Simulation summary

According to LC-ωPBE-D3(BJ)/SMD//B3LYP-D4, the aqueous reaction H4F2N2Si2 (SMILES F[Si]1(F)N[SiH2]N1) + H2O → SiF2(OH)(NHSiH2NH2) (undissociated molecules at 1 mol/L in pure water, no explicit solvent) (remark: checked against only a few measurements) has a Gibbs energy of reaction at 25 °C of -94.6 kJ/mol.